First-principles data

With RPBE on r2SCAN+rVV10 geometries, we obtain for the NiSi2/Zn0.67Mg0.33O/NiSi2 stack in short circuit ((0001)-oriented wurtzite film, Si-terminated (111) electrodes) (film 8 cation layers thick, zigzag-chain ordering of the rarer cation, CaF2-type NiSi2 coherently strained to the film, abrupt monodomain model) (remark: the same calculation in r2SCAN+rVV10 missed its lab check; carriers spilled into the film in r2SCAN+rVV10, so barriers and fields reflect a pinned band edge, not the interface; includes any change in the interface's bonding) a change in electron Schottky barrier height on polarization reversal (P away from minus toward the electrode) of 0.03 eV. With DD-RSH-CAM, we obtain for the Pd interstitial (Pd_i) in CaF2 (calcium fluoride) (Fm-3m) (remark: a lower state may be missing; a further charge may be stable; the carriers may be the host's own; a charge may not be stable; this method missed its lab check) a most positive stable charge state of 4 e.